Calculated properties

HSE06 gives the (11-20) surface of In2TeSe [R-3m] (6.4 Å film) a calculated E_g of 0.00 eV.

PBEsol predicts that H_O (site 2 of 4) in Na4GeO4 [P-1, #2] (1 in every 16 substituted) has a calculated widest gap in the density of states around E_F of 2.920 eV and a calculated energy separation between the highest filled and lowest empty states of 0.000 eV.

PBEsol predicts that Va_Mo^{0} (next to 8 Mo) in V3Mo5 [Im-3m, #229] (32-atom cell, Mo-rich growth conditions) (remark: doubtful: the cell, or its vacuum, may be too small for this result) has a ΔE_f of 3.65 eV.

BEEF-vdW gives Sc3HfZn4 [P4/mmm, #123] an average DOS within approximately ±0.4 eV of the Fermi level of 0.830 states/eV per atom.

r2SCAN+rVV10 predicts that Mg2Sc3Ni3 [P63/mcm, #193] has an average DOS within approximately ±0.4 eV of the Fermi level of 0.754 states/eV per atom.

N12 gives P substituting for Se (site 2 of 4) in InGa3Se4 [Pmm2] (1 in 16) (remark: doubtful: it includes the strain energy of another functional's geometry) a substitution energy E_sub of 1.61 eV.

r2SCAN predicts that a MgVN2(10-10) slab [R-3m, #166] (film thickness 4.2 Å) has an average DOS within approximately ±0.2 eV of the Fermi level of 0.256 states/eV per atom, a spin polarization near the Fermi level of 98.82 % and a maximum atom-resolved spin moment of 1.073 μ_B.

optB88-vdW predicts that Cu_Nb^{0} in NbCuAl [I4mm, #107] (vs. pure elements, 27 atoms/cell) (remark: doubtful: it includes the strain energy of another functional's geometry) has a ΔE_f of 0.86 eV.

PBEsol predicts that As_Sn (site 1 of 4) in ordered Sn0.4Ge0.6 [Cm, #8] (1 in every 12 substituted) has a substitution energy E_sub of 0.46 eV.

r2SCAN gives the (100) surface of Sc5GeSe5 [C2/m] (5.7 Å film) a vacuum work function of 3.93 eV.

LDA gives a Ru4NiSi5(100) slab [C2/m, #12] (film thickness 5.9 Å) a calculated E_g of 0.00 eV.

r2SCAN gives a LaNiGa3(100) slab [I-4m2, #119] (film thickness 8.4 Å) a calculated E_g of 0.00 eV.